According to r2SCAN ΔSCF on r2SCAN+rVV10 geometries, a surface Ni atom (bonded to H and 9 Ni, and to N of the adsorbate; 0.2 Å above the adsorbate-free surface's top heavy atom) beside the adsorbed product of the step N2H4 → NHNH2* + H* (N2H4 dissociates at a bond to H) on adsorbate-free Ni(111) (adsorbed at an areal density of 1.20/nm²) (remark: its calibration, in a metal, may not carry over; the product may have lower forms; about the mean of a spin-split line) has a Ni 2p3/2 binding energy (referenced to the Fermi level, calibrated to one measured line) of 852.31 eV.
At the PBEsol ΔSCF on r2SCAN+rVV10 geometries level, a Ni atom (in C5H7NiO2; bonded to 2 O, and to 2 Si of the surface) of the adsorbed product of the step Si-H* + Ni(acac)2 → Si-Ni(acac)* + Hacac on dimerized Si(100) (2×1) with a monolayer of H, one on each dimer atom (adsorbed at an areal density of 0.85/nm²) (remark: its lab check passed, but had no case like this; its calibration, in a metal, may not carry over; the product may have lower forms; less sure for a transition metal in a compound) shows a Ni 2p3/2 BE (vs. E_vac of the adsorbate-free surface, one-point calibration to experiment) of 857.04 eV.
According to PBEsol ΔSCF on r2SCAN+rVV10 geometries, a Ni atom (bonded to 3 C, and to 4 Mo of the surface) of intact adsorbed NiCp2 on bare Mo(110) (coverage 0.89 per nm²) (remark: its lab check passed, but had no case like this; partly dissociated, with a bond stretched by over 18%; its calibration, in a metal, may not carry over; at best metastable, as a reacted form is lower; less sure for a transition metal in a compound) has a Ni 2p3/2 binding energy (referenced to the Fermi level, calibrated to one measured line) of 852.76 eV.